First-principles data

YAlNb₂O₈ (yttrium aluminum niobium oxide) (C2, monoclinic) by MS2 (remark: doubtful: it includes the strain energy of another functional's geometry) => energy of mixing from YNbO4 and AlNbO4 in the C2/c structure 81.75 meV/atom